Calculated properties

We ran rev-vdW-DF2 on the reaction MoNI* → MoI* + N* on Mo/N-terminated β-Mo2N(001) (remark: the barrier may be far too high, as the path may not begin at the reactant's lowest pose) and found that its Mo-N distance in the transition state (breaking bond) is 2.55 Å, its magnitude of the transition state's imaginary frequency (rigid slab) is 123 cm-1, its net Bader charge on the adsorbate in the transition state is -1.10 e and its zero-point correction to the forward barrier is -0.04 eV.